Within r2SCAN+rVV10, Sb<sub>3</sub>SnTe in R-3m, rhombohedral is found to have a density of 6.42 g/cm³, an energy above competing phases of 18 meV/atom, a cohesive energy of 2.97 eV/atom and a states at Fermi level of 0.09 per eV per atom. When F3Mn (monoclinic, C2/c) is measured, the ordered moment is 4 μB (for Mn, 4.2 K). F<sub>3</sub>Mn in Pnma, orthorhombic was studied in r2SCAN+U+rVV10, where its largest atomic moment equals 3.30 μB, its magnetisation equals 0.93 T and its lead of parallel spins over the best other order equals 6.1 meV per magnetic atom.